Task: estimate the r2SCAN+rVV10 result for the reaction Y-O + HF → Y-F + H-O of one molecule with one Y-O bond in amorphous Y2O3 network (at one 2.32 Å bond picked for a low transition state, with the attacked Y bonded to 6 O, and the leaving O to 3 Y at angles of 96° and 131° to the bond) (remark: this method missed its lab check on reaction energies; a learned potential made the glass; other bonds change too; the search is unsure in glasses with a metal; the molecule falls apart with no barrier).
Answer: net reaction energy E_rxn (reference: molecule in vacuum and empty glass matrix, negative values favorable) -2.13 eV

Q: What does RPBE//rev-vdW-DF2 give for the decomposition of surface-bound SiH3N(CH3)2 to surface-bound SiH2N(CH3)2 and hydrogen adatom on Mo(110) (remark: not checked against measurements)?
A: The reaction energy with each species adsorbed separately is -0.29 eV.

Q: What does HSE06-D3(BJ)//r2SCAN+rVV10 with a CCSD(T) cluster correction give for the reaction Si-H* + SnCl4 → Si-Cl* + SnHCl3 on hydrogen-terminated silicon (110) surface with one H atom on each topmost Si (1.25 nm² cell) (remark: not checked against measurements)?
A: The reaction energy with the products still adsorbed, referenced to the separated reactants is -0.58 eV, the E(separated products) − E(separated reactants) is -0.21 eV and the by-product desorption energy is 0.37 eV.

Q: What does RPBE//rev-vdW-DF2 give for side-chain bond scission in cyclo[C(C(C)(CH2))CCC(CH3)(O)CHCH]* to form cyclo[C(C(C)(CH))CCC(CH3)(O)CHCH]* and H* on Ru(10-11) (remark: not checked against measurements)?
A: The reaction energy with each species adsorbed separately is 0.18 eV.

Q: What does ωB97M-V//r2SCAN+rVV10 give for the reaction C4H10O3P* + H2O → BuPO3H2 + OH* at a full inhibitor layer of butylphosphonic acid (bound by BuPO3H2 + OH* → PC4H10O3* + H2O; 3.4 per nm²) on amorphous SiO2 with 4.1 OH per 100 Å² of surface (1.45 nm² cell) (remark: r2SCAN+rVV10 missed its lab check on layers' densities and losses; one patch of a glass that a learned potential made; the slab has a lower form)?
A: The reaction energy with the products still adsorbed, referenced to the separated reactants is -0.44 eV, the E(separated products) − E(separated reactants) is 0.72 eV and the by-product desorption energy is 1.16 eV.

Q: What does optB88-vdW//r2SCAN+rVV10 give for the reaction OH* + benzotriazole → C6H4N3* + H2O on amorphous HfO2 with 6.7 OH per 100 Å² of surface (1.19 nm² cell) (remark: not checked against measurements; one patch of a glass that a learned potential made)?
A: The overall energy change from isolated reactants to isolated products (with annealing of the surface) is -0.27 eV.

Task: estimate the rev-vdW-DF2 result for the reaction Al(C2H5)3* + ScCp2Cl* → Al(C2H5)3Cl* + ScCp2* on Al/Sc-terminated Al3Sc(111) (remark: this method puts whole depositions too far uphill).
Answer: reaction energy with each species adsorbed separately 0.46 eV

Task: estimate the rev-vdW-DF2 result for the reaction NH3* → NH2* + H* on Ir(111) precovered with 1.2 (EtCp) per nm² (1.61 nm² cell) (remark: not checked against measurements).
Answer: reaction energy with each species adsorbed separately 0.40 eV

Task: estimate the rev-vdW-DF2 result for c-[C(CHCH)CHCHCHCH]* + O* → c-[C(CHCH)CCHCHCH]* + OH* on Rh(211) (remark: not checked against measurements).
Answer: reaction energy with each species adsorbed separately -0.22 eV

Task: estimate the rev-vdW-DF2//r2SCAN+rVV10 result for the reaction Mo(NMe2)4 → Mo(NMe2)3* + NMe2* (with further changes of bonds; Mo(NMe2)4 = tetrakis(dimethylamido)molybdenum) on wurtzite CoO(0001) with 5.7 bridging OH per nm² (a model of cobalt's native oxide) (1.40 nm² cell) (remark: not checked against measurements; other bonds change too; this method nearly closes the oxide's gap).
Answer: reaction energy with the products still adsorbed, referenced to the separated reactants -2.55 eV

Q: What does r2SCAN+rVV10//rev-vdW-DF2 give for the reaction ZnCl* → Zn* + Cl* on Ni(111) (remark: this method puts whole depositions too far uphill)?
A: The reaction energy with each species adsorbed separately is -0.25 eV.

Task: estimate the RPBE//rev-vdW-DF2 result for the reaction chain-C6* → CCCCC* + C* on Si-terminated C54-TiSi2(111) (chain-C6: a chain of bare carbon atoms) (remark: not checked against measurements; the surface itself rearranges).
Answer: reaction energy with each species adsorbed separately -0.26 eV

Q: What does optB88-vdW//rev-vdW-DF2 give for the reaction Ti(CH3CH(CH3)O)4(NH)* → Ti(CH3CH(CH3)O)4* + NH* on N/Ti-terminated TiN(100) (remark: this method puts whole depositions too far uphill)?
A: The reaction energy with each species adsorbed separately is 0.56 eV.

Q: What does rev-vdW-DF2 give for the surface reaction WO(C2H5)Cl3_ads → WOCl3_ads + C2H5_ads over W(110) (remark: this method puts whole depositions too far uphill)?
A: The reaction energy with each species adsorbed separately is -1.01 eV.

Task: estimate the r2SCAN+rVV10 result for the reaction AlMe2(OiPr) → C5H12AlO* + H* (by C-H scission; AlMe2(OiPr) = isopropoxodimethylaluminium) at a full inhibitor layer of butanethiol (bound by BuSH → C4H9S* + ½ H2; 6.1 per nm²), less one molecule per cell, on bare copper(111) (1.48 nm² cell) (remark: not checked against measurements; the inhibitors move aside, over an unknown barrier).
Answer: reaction energy with the products still adsorbed, referenced to the separated reactants -0.52 eV

Q: What does RPBE//rev-vdW-DF2 give for the reaction AlH(iPr-amd)* → Al(iPr-amd)* + H* on Al/Ni-terminated NiAl(110) (iPr-amd: N,N'-diisopropylacetamidinate) (remark: this method puts whole depositions too far uphill)?
A: The reaction energy with each species adsorbed separately is -0.09 eV.

Task: estimate the optB88-vdW//rev-vdW-DF2 result for W(CH3)2* → W(CH3)* + CH3* on Si-terminated tetragonal WSi2(112) (remark: this method puts whole depositions too far uphill).
Answer: reaction energy with each species adsorbed separately -0.64 eV

Task: estimate the rev-vdW-DF2 result for the reaction Al(CH3CH(CH2)CH3)2(Me-amd)* → Al(CH3CH(CH2)CH3)(Me-amd)* + CH3CH(CH2)CH3* on Al-terminated RuAl(100) (Me-amd: N,N'-dimethylacetamidinate) (remark: this method puts whole depositions too far uphill).
Answer: reaction energy with each species adsorbed separately -0.27 eV

Task: estimate the RPBE//rev-vdW-DF2 result for the dissociation of SiCl2CH3* into SiClCH3* and Cl* on Si-terminated hexagonal MoSi2(10-11) (remark: not checked against measurements).
Answer: reaction energy with each species adsorbed separately -0.32 eV

Task: estimate the r2SCAN+rVV10 result for the reaction Si-O + NH3 → Si-NH2 + H-O of one molecule with one Si-O bond in Si42C10O64 model of amorphous silicon oxycarbide containing 9 at.% carbon and no hydrogen (lowest found in a search over such bonds) (remark: this method missed its lab check on reaction energies; the glass is a bond-switching model).
Answer: net reaction energy E_rxn (reference: molecule in vacuum and empty glass matrix, negative values favorable) -1.13 eV

Task: estimate the RPBE//rev-vdW-DF2 result for the ε-TaN(10-11) surface reaction Ta(NH)Br5(ad) + H(ad) → Ta(NH)Br4(ad) + HBr(ad) (N termination) (remark: this method puts whole depositions too far uphill).
Answer: reaction energy with each species adsorbed separately -0.11 eV

Q: What does RPBE//rev-vdW-DF2 give for the conversion of adsorbed AlH(CH3)2I and adsorbed TiI3 into adsorbed Al(CH3)2I and adsorbed TiHI3 on Al-terminated Al3Ti(110) (remark: this method puts whole depositions too far uphill; a bond is so stretched that an adsorbate may be little more than its pieces; an adsorbate has partly split)?
A: The reaction energy with each species adsorbed separately is -0.24 eV.